{"formula": "rhenium germanide (Re3Ge7)", "sg": "Cmcm", "case": "relaxed using the r2SCAN functional, a the shortest axis and c the longest", "xc": "HSE06 hybrid DFT", "average Fermi velocity [×10⁵ m/s]": 3.42}
{"formula": "corundum (Al2O3)", "case": "Pd_Al center, most stable geometry for each charge state", "xc": "DD-r2SCAN", "remark": "the supercell may bias an open shell's anisotropy; not checked against measurements", "P_min (q = 0), lowest principal value of the elastic dipole tensor P_ij (P > 0 for expansion) [eV]": 9.5, "intermediate eigenvalue of the elastic dipole tensor in charge state 0 (positive for lattice expansion) [eV]": 10.4, "highest principal component of the elastic dipole tensor, P_max (charge state 0, positive for expansion of the host) [eV]": 17.3}
{"formula": "amorphous SiO2 containing one OH for every six silicon atoms (simulated as Si36O75H6)", "case": "reaction Si-OH + HF → Si-F + H2O of one molecule with one Si-OH bond, at one 1.6 Å bond picked for a low product, with the attacked Si bonded to 4 O, and the leaving O to 1 H and 1 Si at an angle of 118° to the bond, with the molecule beside it, before it reacts", "xc": "r2SCAN+rVV10", "remark": "the glass is a bond-switching model", "QTAIM charge of the attacked Si center [e]": 3.26, "q_Bader(leaving O) [e]": -1.47, "Bader charge q of the F from the incoming molecule [e]": -0.79, "Bader charge on the transferred H atom [e]": 0.76}
{"formula": "CoCp(CO)2 adsorbed on Si0.5Ge0.5(100)-(2×1), with one Cl on each dimer atom", "case": "coverage 0.82 per nm², intact", "xc": "r2SCAN+rVV10", "remark": "one random arrangement of the alloy", "surface preparation energy (distortion to the adsorption geometry) [eV]": 0.00, "energy cost of distorting the adsorbate from its free geometry to its adsorbed geometry [eV]": 0.00, "interaction term of the adsorption energy, with adsorbate and surface in their deformed geometries [eV]": -0.46, "nonlocal vdW term of the adsorption energy [eV]": -0.30}